{"formula": "InAsSe3", "sg": "Cmc21", "case": "Sn on As's site", "xc": "HSE06", "remark": "further charges may be stable", "(−/+) defect level above the top of the valence band [eV]": 0.76, "(−/+) defect level below the bottom of the conduction band [eV]": 0.46}
{"formula": "(001)-oriented Ta₂S surface", "sg": "Pbcm", "case": "top layer Ta, then S", "xc": "r2SCAN", "work function φ [eV]": 4.3}